Simulation summary

When the gas-phase ion-pair formation e⁻ + Bi(SiH3)3 → Bi(SiH3)2⁺ + SiH3⁻ + e⁻ is calculated with r2SCAN-D4//ωB97X-D3(BJ) (remark: not checked against measurements), the 0 K thermochemical limit for the reaction is 8.46 eV.
We ran r2SCAN-D4//ωB97X-D3(BJ) on Cl⁺ fragment ion production via e⁻ + HfHCl3 → HfHCl2 + Cl⁺ + 2e⁻ in the gas phase (remark: not checked against measurements) and found that its 0 K thermochemical limit for the reaction is 18.45 eV.
We ran r2SCAN-D4//ωB97X-D3(BJ) on the gas-phase dissociative ionization e⁻ + Si(NMe2)4 → Si(NMe2)3 + NMe2⁺ + 2 e⁻ (remark: not checked against measurements; a ground state's spin is unsure; the ion is taken intact, though it has a lower isomer) and found that its 0 K thermochemical limit for the reaction is 12.42 eV.
We ran r2SCAN-D4//ωB97X-D3(BJ) on the gas-phase dissociative ionization e⁻ + PH2(tBu) → PH(tBu)⁺ (rearranged) + H + 2 e⁻ (remark: not checked against measurements) and found that its 0 K thermochemical limit for the reaction is 9.92 eV.